At the r²SCAN+SOC level, an In_Pd center (next to 8 Pd and 4 Sc) in LaScPd6 (P4/mmm) (1 in every 24 substituted) shows a DOS within ~0.4 eV of E_F of 0.210 states/eV per atom.